First-principles data

| Formula | System | Method | Remark | Result |
|---|---|---|---|---|
| amorphous SiO2 with 4.1 OH per nm² | band of the antisymmetric deformation of CH3 bonded to N (mixed with the umbrella of CH3 bonded to N; 8 modes per cell) at the reacting site before the step O-H* + O-Hf(C5H5)(NMe2)2* → (O)2Hf(C5H5)(NMe2)* + HNMe2 (earlier: HfCp(NMe2)3 binds at O-H and loses NMe2 as HNMe2), 1.5 nm² cell | r2SCAN+rVV10 | not checked against measurements; one small patch, and a learned potential made the glass | infrared band strength per cell for out-of-plane polarisation 17 km/mol |
| gaseous Hf(NH2)(NMe2) | name: amido(dimethylamido)hafnium | ωB97M-V//ωB97X-D3(BJ) | more diffuse functions might bind the anion more | weight of Hf-centered 5d orbitals in the relaxed anion's excess-electron orbital 92 %; fraction of the excess-electron orbital not spanned by the occupied free-atom shells at the anion equilibrium geometry 7 %; RMS radius of the excess-electron orbital in the relaxed anion 1.8 Å |